Crystal	Symmetry	Case	Method	Remark	Result
CuCd2AlTe4	I-42m	-	PET-MAD-S 1.6 (machine-learned potential)	-	volume 31.1 Å³ per atom
Fe$_2$CoNi	#123	-	DFT (PBEsol)	-	density 8.828 g/cm³; mean distance to the nearest neighbour 2.462 Å; lattice constant a 3.563 Å; lattice constant c 3.397 Å; mean distance from the Co site to its 12 nearest neighbours 2.481 Å
VMoN$_2$	#25	-	PET-MAD-S 1.6 (machine-learned potential)	-	volume 9.3 Å³ per atom
W3MoS8	Imm2	at 8 GPa	GFN1-xTB (tight binding)	doubtful	mean electron mass 0.72 electron masses
C$_{18}$H$_{15}$BrF$_3$NO	#1	-	TASK	doubtful	mean electron mass 3.29 electron masses
Ca8Te3SeH8	C2/m	-	PET-OMat-S (machine-learned potential)	-	volume 18.5 Å³ per atom
Sn$_2$Zn$_3$S$_3$Se$_2$	#160	-	PET-OMat-S (machine-learned potential)	without LO-TO splitting	top optical phonon 303 cm⁻¹
HgAl$_2$Te$_4$	#111	-	SCAN0	-	volume 31.9 Å³ per atom
Hf3Pd4Si4	Immm	-	HSE06 hybrid DFT	-	energy of formation -0.97 eV per atom
BaTaNO$_2$	#123	-	SCAN	-	hole mass (harmonic mean over directions) 0.303 m_e
HgPt$_5$Pd$_2$	#139	-	MACE-MPA-0 (machine-learned potential)	without LO-TO splitting	top optical phonon 183 cm⁻¹
ScHSSe	Cmc21	-	MN15-L	-	onset of strong absorption (10 per μm) 2.848 eV; reflectance at 589 nm 19.47 %; refractive index at 589 nm 2.580; extinction coefficient at 589 nm 0.002; refractive index at 193 nm 1.724; extinction coefficient at 193 nm 1.274
PdSi (palladium monosilicide)	#216	-	PBEsol+DMFT	-	largest lasting moment of a d shell in the paramagnet 0.015 μB; largest instantaneous moment of a d shell 0.775 μB; mass enhancement of the quasiparticles 1.009
BaSrZr$_2$O$_6$	#225	-	revTPSS	doubtful: it includes the strain energy of another functional's geometry	energy relative to the Amm2 order 2.582 meV/atom
IrCu$_7$	#123	-	DFT (PBEsol)	-	energy of formation 0.06 eV per atom
Hf$_2$Zr$_2$TiSe$_{10}$	#160	-	BEEF-vdW	-	density of states within about 0.4 eV of the Fermi level 0.487 states/eV per atom